compound, space group, system, theory, remark, result
tetragonal MgCu2GeTe4 (001) surface, "I-42m, no. 121", "terminated by a half layer of Cu over 2 Te, from the bulk band edges", r2SCAN+rVV10, -, ionization potential (IP) 4.73 eV
hexagonal AgGdSi (10-10) surface, "P-62m, no. 189", terminated by a half layer of AgGdSi over Ag, r2SCAN meta-GGA, -, outward displacement of the outermost Gd atoms relative to the slab centre -0.09 Å; outward displacement of the outermost Ag atoms relative to the slab centre -0.31 Å; outward displacement of the outermost Si atoms relative to the slab centre -0.02 Å
rhombohedral ordered Cd0.5Zn0.5Te, "R3m, no. 160", "neutral zinc monovacancy, Zn-rich conditions", r2SCAN+rVV10, -, unrelaxed defect formation energy 2.69 eV; change in total magnetization 0.0 Bohr magnetons
orthorhombic InNi2La2 (100) surface, "Pbam, no. 55", terminated by La over Ni, r2SCAN meta-GGA, -, surface energy γ 1.08 J/m2
trigonal Al2Ti6N (10-10) surface, "P-3m1, no. 164", terminated by TiAl over 2 Ti, r2SCAN meta-GGA, -, mean tensile surface stress (τ11 + τ22)/2 1.7 N/m
hexagonal NbKS2, "P63/mmc, no. 194", niobium monovacancy, r2SCAN with HSE06 band edges, further charges may be stable, no. of unpaired electrons for defect charge 0 1; no. of unpaired electrons for defect charge -1 2
chalcopyrite In0.5Al0.5As (101) surface, "I-42d, no. 122", terminated by a half layer of As over In, r2SCAN+rVV10, -, outward displacement of the outermost As atoms relative to the slab centre -0.29 Å
rhombohedral CuAg3O2 (11-20) surface, "R-3m, no. 166", terminated by a half layer of Ag over AgCuO2, r2SCAN meta-GGA, -, computed surface band gap 0.33 eV
Zr3AlC2 MAX phase, P63/mmc, "(0001) surface, ending in Zr over C", r2SCAN meta-GGA, -, work function φ 4.54 eV
tetragonal Ga4GeSb2Te (110) surface, "I-42m, no. 121", terminated by a half layer of Sb over Ga, r2SCAN+rVV10, -, mean tensile surface stress (τ11 + τ22)/2 0.4 N/m
CsTmZnSe3, Cmcm, Mg on Tm's site, r2SCAN+rVV10 with HSE06 band edges, further charges may be stable, "ZPL energy for electron capture by the 0 charge state 2.43 eV; relaxation energy for electron capture in charge state 0 0.90 eV; average phonon energy ⟨ħω⟩ for electron trapping at a defect of charge 0 18 meV; Huang–Rhys factor S (lower bound, electron capture, q = 0) 50.4; classical barrier for electron capture by multiphonon emission at a center of charge 0 0.65 eV; PL peak position for radiative electron capture by the 0 charge state 1.53 eV"
Bi6IrO12, R-3, "(10-11) surface, ending in half a plane of BiO over half a plane of O, half a plane of O, half a plane of BiO and BiO", r2SCAN meta-GGA, -, surface energy γ 0.56 J/m2